Simulation summary

Compound & Symmetry & Functional & Enthalpy of formation [eV/atom] & experiment \\
\hline
zinc-blende InSb & - & r2SCAN meta-GGA & -0.25 & formation enthalpy = -30.5 kJ/mol (298.15 K) \\
TmRh3B2 & P6/mmm & r2SCAN meta-GGA & -0.79 & - \\
YFeC & P42/mmc & r2SCAN meta-GGA & -0.28 & - \\
PtSnSe & P213 & r2SCAN meta-GGA & -0.63 & - \\
Sr2PdCuH6 & Fm-3m & r2SCAN meta-GGA & -0.47 & - \\
SbO2(OH) & Fdd2 & r2SCAN meta-GGA & -1.28 & - \\
NaCu4P2 & R-3m & r²SCAN+rVV10 & -0.23 & - \\
CaBiO2Br & C2/m & r²SCAN+rVV10 & -2.16 & - \\
ZrTi2O2 & Cmmm & r2SCAN meta-GGA & -2.32 & - \\
BC2N & Amm2 & r²SCAN+rVV10 & -0.46 & - \\
PtIn8Pb2 & P4/mmm & r2SCAN meta-GGA & -0.12 & - \\
MgRh2Si2 & I4/mmm & r2SCAN meta-GGA & -0.75 & - \\
PbSnI4 & P2/m & vdW-DF-cx & -0.55 & - \\
LaRu2SiP & I4mm & optB86b-vdW & -0.98 & - \\
AcPdSi3 & I4mm & r2SCAN meta-GGA & -0.68 & - \\
SrZn(CN2)2 & I-42d & DFT (PBEsol) & -0.48 & - \\